Computed values

With DFT (PBEsol), we obtain for niobium atoms randomly occupying scandium lattice sites in ScAl3 (Pm-3m, cubic) (12.0 per 100 lattice sites, or 48% of the Sc sites) a root mean square deviation (RMSD) of atomic positions from the lattice sites of 0.03 Å and a maximum principal strain of any cell against the equal-volume ideal crystal, uncertainty up to 2 percentage points of 0.1 %.
Calculations on O on P's site next to a vacancy of In in zinc-blende InP (F-43m) (charge -1, spin 1/2, about Cs symmetry, nucleus: In with 4 P at 2.53 to 2.60 Å, 6.36 Å from the atom with the most spin, mean of 2 alike) with DD-PBE0 on HSE06 geometries (remark: the isotropic part lacks core polarization) yield an isotropic hyperfine coupling constant a_iso for ¹¹⁵In of 34.7 MHz and an axial component of the ¹¹⁵In hyperfine tensor, (A∥ − a_iso)/2 of 4.72 MHz.